First-principles data

## orthorhombic CsLaSiO4 (Pnma, #62)
hybrid DFT (HSE06) results
computed band gap: 6.40 eV

## monoclinic ScSbS3 (P2_1/m, #11)
hybrid DFT (HSE06) results
computed band gap: 1.33 eV

## B2O3-I
DD-RSH-CAM results
computed band gap: 11.35 eV
experiment: band gap 9.0 eV (α, hexagonal)

## rhombohedral Ti9B2N8 (R-3m, #166)
DFT (r2SCAN) results
computed band gap: 0.00 eV

## cubic Ba2Sn (Fm-3m, #225)
hybrid DFT (HSE06) results
computed band gap: 0.50 eV

## orthorhombic BiFeWO6 (Pna2_1, #33)
r2SCAN+U results
computed band gap: 2.27 eV
experiment: BiFeWO6 (phase not stated): optical gap 2.35 eV

## monoclinic Zn2SnSiN4 (Pc, #7)
hybrid DFT (HSE06) results
computed band gap: 2.89 eV

## Cu3PdO3 (C2/c)
r2SCAN+U results
computed band gap: 0.59 eV